According to r2SCAN, WSi2 in I4/mmm (C11b structure, in tension along [111], other stresses relaxed) (remark: this method missed its lab check; in r2SCAN an instability sets in before the peak) has an ideal tensile strength (first maximum of the true stress) of 42.1 GPa and an ideal strength to Young's modulus ratio of 0.079. According to r2SCAN, a perfect crystal of bcc Mo (pulled normal to (431) at 0 K with the lateral lattice held and no shear, in its smallest cell, which allows no slip) (remark: not checked against measurements) has an ideal tensile strength (maximum normal stress) of 44.9 GPa. According to r2SCAN, an ordered alloy formed by replacing 1 out of every 16 W atoms with Ge in W (wolfram) in #229 (neutral W15Ge supercell, space group Pm-3m, uniaxial tension along [100], transverse stresses relaxed) (remark: not checked against measurements; earlier instabilities weren't tested) has an ideal tensile strength (first maximum of the true stress) of 25.6 GPa, an engineering strain corresponding to the ideal tensile strength of 15 % and a Δσ_ideal/σ_ideal(pure host) of -20.7 %. At the PBEsol level, InAs in F-43m (under a constant hydrostatic tension of 2 GPa, in tension along [100], other stresses relaxed, stress and strain counted from the hydrostatic state) (remark: not checked against measurements) shows an ideal tensile strength (first maximum of the true stress) of 12.3 GPa and an engineering strain corresponding to the ideal tensile strength of 32.5 %.